First-principles data

| Formula | Space group | System | lab value | Theory | Result |
|---|---|---|---|---|---|
| CaPb3Te4 | Cmmm, No. 65 | - | - | DFT-PBEsol | lowest optical phonon at the zone centre (negative if imaginary) 26.84 cm⁻¹ |
| ordered ZnS0.5Se0.5 | P63mc, No. 186 | - | - | DFT (r2SCAN) | lowest optical phonon at the zone centre (negative if imaginary) 45.93 cm⁻¹; mean lattice thermal conductivity at 300 K 15.73 W/(m K); lattice thermal conductivity across the c axis at 300 K 16.20 W/(m K); lattice thermal conductivity along the c axis at 300 K 14.79 W/(m K); mean lattice thermal conductivity at 300 K with a single isotope of each element 16.51 W/(m K) |
| O3SiSr | R-3, No. 148 | - | - | rigid-ion Morse (force field) | lowest optical phonon at the zone centre (negative if imaginary) -63.51 cm⁻¹ |
| Co2GaHf | P4/mmm, No. 123 | +3% biaxial strain in the (001) plane | - | MACE-MPA-0 (machine-learned potential) | lowest optical phonon at the zone centre (negative if imaginary) 102.9 cm⁻¹ |
| AsCuPd5 | P4/mmm, No. 123 | - | - | SevenNet-0 (machine-learned potential) | lowest optical phonon at the zone centre (negative if imaginary) 77.79 cm⁻¹ |
| C2CuNa | P4/mmm, No. 123 | -0.5% uniaxial strain along [100] | - | r2SCAN+D4 | lowest optical phonon at the zone centre (negative if imaginary) 100.4 cm⁻¹ |
| Cu2ZnBr4 | P-42m | at 3 GPa | - | DFT (r2SCAN) | lowest optical phonon at the zone centre (negative if imaginary) 43.14 cm⁻¹ |
| HfO2 | Pca21, No. 29 | +1% uniaxial strain along [100] | unstrained HfO2 (monoclinic, P21/c): thermal conductivity 1.14 W/(m K) | DFT-PBEsol | lowest optical phonon at the zone centre (negative if imaginary) 119.3 cm⁻¹; mean lattice thermal conductivity at 300 K 10.29 W/(m K); mean lattice thermal conductivity at 300 K with a single isotope of each element 10.32 W/(m K) |
| double perovskite GeLa2MgO6 | - | at 15 GPa | - | PBE0 | lowest optical phonon at the zone centre (negative if imaginary) 44.14 cm⁻¹ |
| GeCu2O4 | C2/c | +2.4% uniaxial strain along [100] | - | MACE-MPA-0+D3(BJ) (machine-learned potential) | lowest optical phonon at the zone centre (negative if imaginary) 105.2 cm⁻¹ |
| Mo3N5Ru2 | P-6m2, No. 187 | - | - | PET-MAD-S 1.6 (machine-learned potential) | lowest optical phonon at the zone centre (negative if imaginary) -146.8 cm⁻¹ |
| L10 FePt | P4/mmm, No. 123 | on the lattice of RuPt | - | DFT-PBEsol | lowest optical phonon at the zone centre (negative if imaginary) 140.7 cm⁻¹ |